{"formula": "Ba2HfTaO6 (barium hafnium tantalum oxide)", "sg": "#123", "xc": "MACE-MPA-0 (machine-learned potential)", "bulk modulus K [GPa]": 156}